compound & case & method & remark & log10 of the net rate per site in s⁻¹ at 150 °C, ignoring competing reactions & log10 of the net rate per site in s⁻¹ at 250 °C, ignoring competing reactions & log10 of the net rate per site in s⁻¹ at 350 °C, ignoring competing reactions & log10 of the net rate per site in s⁻¹ at 450 °C, ignoring competing reactions \\
\hline
Si(100)-(2×1) with H-Si-Si-H surface dimers (one H per dimer atom) & reaction C4H10O3P* + H2 → BuPO3H2 + H* at a full inhibitor layer of butylphosphonic acid (bound by BuPO3H2 + H* → PC4H10O3* + H2; 5.1 per nm²), lateral cell area 1.18 nm², under 10 Pa of gas & transition-state theory on r2SCAN+rVV10 & this method missed its lab check on layers' densities and losses; an upper limit; from a constrained structure, not a true saddle; with estimated vibrations & -28.0 & -21.9 & -17.7 & -14.7 \\